First-principles data

With HSE06, we obtain for MoNi3 [Pm-3m, #221] a net magnetization of 0.53 Bohr magnetons per atom.
With BLYP, we obtain for MnRh [Pm-3m, #221] a net magnetization of 2.04 Bohr magnetons per atom.
With r2SCAN, we obtain for CoAg2NiAl4 [Pmmm, #47] a net magnetization of 0.10 Bohr magnetons per atom.
Calculations on CuNi [P-6m2, #187] (3 + 3 superlattice) with r2SCAN yield a net magnetization of 0.30 Bohr magnetons per atom.
With WC, we obtain for MnMoIr6 [P-6m2, #187] (1 + 1 superlattice) a net magnetization of 0.29 Bohr magnetons per atom.
Calculations on CoPd2InSb [P-6m2] with GAM (remark: doubtful) yield a net magnetization of 0.16 Bohr magnetons per atom.
With MS1, we obtain for Fe2Pt2NiAuCu2 [P-4m2, #115] (1 + 1 superlattice) a net magnetization of 0.98 Bohr magnetons per atom.
Calculations on Gd2NiZn3 [Pmm2] with PBEsol yield a net magnetization of 2.40 Bohr magnetons per atom.
Calculations on Sr2Ca2NiCo3 [Pmm2, #25] (1 + 1 superlattice) with BEEF-vdW yield a net magnetization of 0.31 Bohr magnetons per atom.
Calculations on CoIrAl2 [P4/mmm, #123] (1 + 1 superlattice) with r2SCAN yield a net magnetization of 0.09 Bohr magnetons per atom.
In the lab, Ni0.75Pt0.25 (alloy) shows a saturation moment per atom of 0.44 μB. With r2SCAN, we obtain for PtNi3 [P63/mmc] a net magnetization of 0.71 Bohr magnetons per atom.
Calculations on FeMoCoPt [P4/mmm] (2 + 2 superlattice) with PBEsol yield a net magnetization of 0.86 Bohr magnetons per atom.
Calculations on Au2Ti [Cmcm, #63] with r2SCAN yield a net magnetization of 0.33 Bohr magnetons per atom.
With optB88-vdW, we obtain for Sc2Ru3Co [R-3m, #166] a net magnetization of 0.09 Bohr magnetons per atom.
With r2SCAN, we obtain for EuCuSeF [P4/nmm, #129] a net magnetization of 1.75 Bohr magnetons per atom.
Calculations on hexagonal gadolinium oxide with WC yield a net magnetization of 2.80 Bohr magnetons per atom.
Calculations on CoRuCuAl2 [Pmn21, #31] (2 + 2 superlattice) with r²SCAN+rVV10 yield a net magnetization of 0.17 Bohr magnetons per atom.
Calculations on ZrMnGaC [P-6m2] with r2SCAN yield a net magnetization of 0.62 Bohr magnetons per atom.
As measured, Co0.5Ni0.5 (alloy, Fm-3m) has a saturation moment per atom of 1.14 μB. Calculations on CoNi [P4/mmm] (3 + 3 superlattice) with r2SCAN yield a net magnetization of 1.26 Bohr magnetons per atom.
With PBEsol, we obtain for BaMg2Co [Cmcm, #63] a net magnetization of 0.08 Bohr magnetons per atom.
Calculations on TiMoCN [P-3m1] with r2SCAN yield a net magnetization of 0.24 Bohr magnetons per atom.
With r2SCAN, we obtain for Dy2VAsO8 [I-4m2, #119] (1 + 1 superlattice) a net magnetization of 0.83 Bohr magnetons per atom.
With r2SCAN, we obtain for Fe2CuCo2NiCdGa [Pmm2, #25] (1 + 1 superlattice) a net magnetization of 1.14 Bohr magnetons per atom.
With r²SCAN+SOC, we obtain for LaDyCo4B2C2 [Amm2, #38] (1 + 1 superlattice) (remark: not the ground state) a net magnetization of 0.48 Bohr magnetons per atom.